Simulation summary

compound & system & functional & remark & result \\
\hline
amorphous SiO₂ with a surface OH concentration of 4.1 × 10¹⁴ cm⁻² & etch step (*O)SiF3 + CF2(g) → SiF3-CF2-*O (CF2 inserting into the Si-O back bond; once the site has reacted with 2 HF), four-coordinate silicon site, initial bond distances 1.56, 1.57 and 1.57 Å to fluorine and 1.60 Å to oxygen, 1.45 nm² cell & r2SCAN+rVV10 & one patch of a glass that a learned potential made; one site of one small amorphous model; the surface is metastable, as it has a lower form & silicon-carbon distance in the transition-state geometry, for the bond that forms 1.91 angstrom; oxygen-carbon distance in the transition-state geometry, for the bond that forms 1.62 angstrom; Si-O separation at the saddle point (bond broken in the reaction) 1.81 angstrom; minimum possible magnitude of the TS imaginary frequency 155 cm^-1 \\
H-covered 4H-SiC(0001) with bilayer steps, apart from the reacting sites & reaction SiH2(g) + CH3* → CH2(SiH3)* (insertion in a surface bond) at a surface C atom at a step's edge, next to an H-covered C atom, in-plane cell area 2.62 nm² & r2SCAN+rVV10 & - & TS distance between the Si and C atoms that become bonded 2.38 angstrom; TS distance between the Si and H atoms that become bonded 1.51 angstrom; TS bond length of the C–H bond that is cleaved 1.65 angstrom; lower bound on ν_imag at the transition state 1040 cm^-1 \\
Cu (111), bare & reaction C3H7Cl2Si* → C3H7* + Cl2Si* at a full inhibitor layer of trichloro(propyl)silane (bound by Si(nPr)Cl3 → SiC3H7Cl2* + Cl*; 2.0 per nm²), 1.48 nm² supercell & r2SCAN+rVV10 & an unconfirmed saddle & dTS(Si–C) of the bond cleaved in the reaction 2.85 angstrom; TS imaginary frequency (lower bound) 115 cm^-1 \\
Si(100) (2×1) reconstructed surface with every dimer atom capped by one H & reaction Si-H* + HfCp2Me2 → Si-Me* + HfH(C5H5)2Me (HfCp2Me2 = bis(cyclopentadienyl)dimethylhafnium), 1.18 nm² supercell & r2SCAN+rVV10 & - & Si–C separation at the saddle point for the bond that forms 2.33 angstrom; Hf–H separation at the saddle point for the bond that forms 1.96 angstrom; dTS(Si–H) of the bond cleaved in the reaction 1.58 angstrom; TS imaginary frequency (lower bound) 157 cm^-1 \\
bare TiN(100) & reaction C5H13O2Si* → C3H7* + C2H6O2Si* at a full inhibitor layer of trimethoxy(propyl)silane (bound by Si(nPr)(OMe)3 → SiC5H13O2* + CH3O*; 1.7 per nm²), 1.78 nm² cell & r2SCAN+rVV10 & an unconfirmed saddle; the saddle may be that of another motion & dTS(Si–C) of the bond cleaved in the reaction 2.81 angstrom; TS imaginary frequency (lower bound) 55 cm^-1 \\
bare Mo(110) facet & reaction SiMe3* → SiMe2* + Me* (further dissociation; following SiMe3(NMe2) → SiMe3* + NMe2*; the grafted Si is bonded to three Mo of the surface), 1.12 nm² surface cell & r2SCAN+rVV10 & - & TS bond length of the Si–C bond that is cleaved 2.30 angstrom; lower bound on ν_imag at the transition state 239 cm^-1 \\